Computed values

HfNi$_9$Sn$_2$ in P4/mmm
functional: r²SCAN
number of 5d electrons per hafnium atom in filled states: 3.3
Hf 5d-band center vs. E$_F$ (occupied states): -3.08 eV
number of 3d electrons per nickel atom in filled states: 8.9
Ni 3d-band center vs. E$_F$ (occupied states): -1.80 eV
number of 5s electrons per tin atom in filled states: 1.5
Sn 5s-band center vs. E$_F$ (occupied states): -8.57 eV

BiGe$_2$Te$_4$ in Cmcm
functional: r²SCAN+rVV10
number of 4p electrons per germanium atom in filled states: 2.3
number of 5s electrons per tellurium atom in filled states: 1.8
Te 5s-band center vs. E$_F$ (occupied states): -11.01 eV
number of 5p electrons per tellurium atom in filled states: 4.2
Te 5p-band center vs. E$_F$ (occupied states): -2.54 eV

La$_3$GaSi$_2$ in Pnma
functional: r²SCAN
number of 4p electrons per gallium atom in filled states: 2.1
Ga 4p-band center vs. E$_F$ (occupied states): -2.99 eV
number of 3p electrons per silicon atom in filled states: 2.9
Si 3p-band center vs. E$_F$ (occupied states): -2.05 eV

Bi$_3$TeCl$_7$ in P3m1
functional: r²SCAN+rVV10
number of 6s electrons per bismuth atom in filled states: 2.0
mean energy of the filled bismuth 6s states measured from the valence band edge: -9.44 eV
number of 6p electrons per bismuth atom in filled states: 2.0
number of 5s electrons per tellurium atom in filled states: 1.9
mean energy of the filled tellurium 5s states measured from the valence band edge: -9.59 eV
number of 5p electrons per tellurium atom in filled states: 4.2